Calculated properties

| compound | system | functional | remark | Arrhenius activation energy referenced to the adsorbed state at 250 °C [eV] | log10 of the first-order rate constant for reaction of the adsorbed species, in s⁻¹, at 250 °C | log10(k_rev/s⁻¹) at 250 °C | base-10 logarithm of the reactive sticking coefficient, 250 °C |
|---|---|---|---|---|---|---|---|
| bare Cu(111) slab | reaction Hf(NEtMe)4 → C12H31HfN4* + H* (by C-H scission; Hf(NEtMe)4 = tetrakis(ethylmethylamido)hafnium) at a full inhibitor layer of pyridine (bound by pyridine → C5H4N* + ½ H2; 4.7 per nm²), less one molecule per cell,, 1.48 nm² supercell, gas pressure 10 Pa | transition-state theory on optB88-vdW//r2SCAN+rVV10 | not checked against measurements; with estimated vibrations | 1.84 | -5.3 | 8.2 | -14.2 |